Computed values

We ran PBEsol on MgInGaSiO6 (R3) and found that its reciprocal of the direction-averaged inverse hole effective mass is 1.751 m_0. When TlBi2S4Cl (C2/m, #12) (1.5 GPa) is calculated with PBEsol, the reciprocal of the direction-averaged inverse hole effective mass is 0.492 m_0. We ran LAK on Ti4Sr3BaO12 (Amm2, #38) (cell parameters taken from BaSr3Zr4O12) (remark: doubtful) and found that its reciprocal of the direction-averaged inverse hole effective mass is 1.375 m_0. When WMoAs2Br2 (P3m1) (+2% biaxial strain in the (0001) plane) is calculated with TASK, the reciprocal of the direction-averaged inverse hole effective mass is 4.133 m_0. When rubidium iodide (R3m, #160) is calculated with LDA, the reciprocal of the direction-averaged inverse hole effective mass is 1.221 m_0. We ran PBEsol on Al3Ga5N8 (Amm2, #38) and found that its reciprocal of the direction-averaged inverse hole effective mass is 0.536 m_0. We ran rVV10 on krypton (Fm-3m, #225) ((111)-plane biaxial strain: +3%) and found that its reciprocal of the direction-averaged inverse hole effective mass is 1.661 m_0, its strain energy is 1.577 meV/atom and its average in-plane stress (tensile positive) is 0.285 GPa. When Sn2SrBa2O7 (I4/mmm, #139) (10 GPa) is calculated with r²SCAN (remark: doubtful), the reciprocal of the direction-averaged inverse hole effective mass is 2.451 m_0. When CdSiN2 (I-42d) (-1.2% biaxial strain in the (001) plane) is calculated with GLLB-SC, the reciprocal of the direction-averaged inverse hole effective mass is 1.106 m_0. When C4H12F4O2S2Pb2 (P-1, #2) (4.5 GPa) is calculated with rVV10, the reciprocal of the direction-averaged inverse hole effective mass is 4.727 m_0. When rosiaite (lead metaantimonate) ((0001)-plane biaxial strain: -4.5%) is calculated with LDA, the reciprocal of the direction-averaged inverse hole effective mass is 0.594 m_0, the strain energy is 53.32 meV/atom and the average in-plane stress (tensile positive) is -13.66 GPa. We ran OFR2 on C6H2Br2N2O (P212121, #19) (remark: doubtful) and found that its reciprocal of the direction-averaged inverse hole effective mass is 6.115 m_0. We ran LAK on calcium squarate (I41/amd, #141) (+1.6% [100] uniaxial strain, lateral dimensions fixed) (remark: doubtful) and found that its reciprocal of the direction-averaged inverse hole effective mass is 3.190 m_0. When C26H18Se2 (P-1) is calculated with r2SCAN+rVV10 (remark: doubtful), the reciprocal of the direction-averaged inverse hole effective mass is 3.945 m_0. When NiRb2Cl5 (I4mm, #107) is calculated with r²SCAN, the reciprocal of the direction-averaged inverse hole effective mass is 1.776 m_0, the Voigt–Reuss–Hill shear modulus is 7.11 GPa, the Hill-averaged Young's modulus is 18.31 GPa, the single-crystal elastic constant C11 is 22.40 GPa, the single-crystal elastic constant C12 is 8.88 GPa and the single-crystal elastic constant C13 is 11.43 GPa. We ran PBEsol on Rb2TaNbO6 (Imm2) (+2.25% shear strain between [010] and [100]) (remark: doubtful) and found that its reciprocal of the direction-averaged inverse hole effective mass is 1.585 m_0.